compound	system	method	remark	harmonic O-H stretch wavenumber [cm-1]	O-H bond length [Å]	Bader charge of H [e]
hydrogen interstitial (H_i) in amorphous In-Si oxide with In:Si = 14:1	charge +1, as a hydroxyl whose O is bonded to In at 2.18 Å, In at 2.21 Å, In at 2.44 Å, with the next O 2.48 Å from H	r²SCAN	a learned potential made the glass; this method's wavenumbers just missed their lab check	3754	0.965	0.56
interstitial H in amorphous Al-Sn-Zn oxide (Al:Sn:Zn = 1:2:4)	charge +1, as a hydroxyl whose O is bonded to Zn at 1.97 Å, Sn at 2.15 Å, Zn at 2.24 Å, with the next O 1.64 Å from H	r²SCAN	a learned potential made the glass; this method's wavenumbers just missed their lab check	2782	1.015	0.62
H interstitial in amorphous SnO₂	charge -1, as a hydroxyl whose O is bonded to Sn at 2.08 Å, Sn at 2.14 Å, with the next O 1.53 Å from H	r²SCAN	a learned potential made the glass; this method's wavenumbers just missed their lab check	2521	1.028	0.63
H_i in a-In-Si-Zn-O (In:Si:Zn = 3:1:2)	charge +1, as a hydroxyl whose O is bonded to Zn at 1.95 Å, In at 2.17 Å, Zn at 2.18 Å, with the next O 1.76 Å from H	r²SCAN	a learned potential made the glass; this method's wavenumbers just missed their lab check	3397	0.982	0.62
interstitial H in amorphous In-Ti oxide (In:Ti = 5:1)	charge -1, as a hydroxyl whose O is bonded to In at 2.21 Å, In at 2.21 Å, In at 2.25 Å, with the next O 1.56 Å from H	r²SCAN	a learned potential made the glass; this method's wavenumbers just missed their lab check	2570	1.027	0.62
H_i in a-In-Sn-Zn-O (In:Sn:Zn = 3:1:2)	charge +1, as a hydroxyl whose O is bonded to Zn at 2.07 Å, Zn at 2.08 Å, In at 2.17 Å, with the next O 1.74 Å from H	r²SCAN	a learned potential made the glass; this method's wavenumbers just missed their lab check	3270	0.988	0.60
hydrogen interstitial (H_i) in amorphous Sn-Zn oxide with Sn:Zn = 2:1	charge -1, as a hydroxyl whose O is bonded to Zn at 1.98 Å, Sn at 2.05 Å, with the next O 1.5 Å from H	r²SCAN	a learned potential made the glass; this method's wavenumbers just missed their lab check	2590	1.022	0.63
interstitial H in amorphous In2O3 (in cells of 150 atoms)	charge -1, as a hydroxyl whose O is bonded to In at 2.16 Å, In at 2.18 Å, In at 2.34 Å, with the next O 1.5 Å from H	r²SCAN	a learned potential made the glass; this method's wavenumbers just missed their lab check	2636	1.018	0.64